First-principles data

Calculations on the etch step (*N)SiF3 + HF(g) + H2O(g) → *NH + H2O(g) + SiF4(g) (HF breaking the last Si-N back bond, with H2O as the proton's relay; once the site has reacted with 2 HF) on β-Si3N4(0001) with 6.0 OH and 6.0 NH per nm² (1.50 nm² cell) with rev-vdW-DF2//r2SCAN+rVV10 (remark: r2SCAN+rVV10 missed its lab check on barriers; the surface is metastable, as it has a lower form) yield a reaction barrier measured from the adsorbed initial state of 1.16 eV, a saddle-point energy relative to the separated-reactant asymptote of -0.04 eV and a reverse barrier from the adsorbed products of 1.61 eV.